Simulation summary

| Formula | Case | Functional | Vacuum-aligned highest occupied eigenvalue of the slab in the final state without any gas-phase product [eV] | Vacuum-referenced LUMO level of the slab after the step and desorption of any gaseous product [eV] | Post-step minus pre-step surface dipole moment per cell (outward positive, any released gas excluded) [e Å] |
|---|---|---|---|---|---|
| low-cristobalite SiO<sub>2</sub>(101) carrying 4.9 single (Q³) SiOH groups per 100 Å² | reaction O-Ta(NMe2)4* → O-Ta(NMe2)2(NMeCH2)* + HNMe2 (hydrogen transfer between ligands; following O-H* + Ta(NMe2)5 → O-Ta(NMe2)4* + HNMe2; the grafted Ta is bonded to one O of the surface), 1.63 nm² cell | r²SCAN+rVV10 | -5.31 | -1.12 | -0.17 |